Calculated properties

compound & system & functional & remark & binding energy to the surface (negative if bound) [eV] \\
\hline
Sn(NMe2)4 adsorbed on Si(100)-(2×1), with one OH and one H on each dimer, and every OH on the same side of the row & coverage 0.85 per nm², intact & RPBE-D3//r²SCAN+rVV10 & not checked against measurements; at best metastable, as a reacted form is lower in r2SCAN+rVV10 & -1.07 \\
SiCl4 adsorbed on GaN(0001), with H on three in four of the top Ga atoms & coverage 0.95 × 10¹⁴ cm⁻², molecular state & HSE06-D3//r²SCAN+rVV10 & not checked against measurements; the slab has an unscreened polarization field; at best metastable, as a reacted form is lower in r2SCAN+rVV10; a bond of the surface opens & -0.91 \\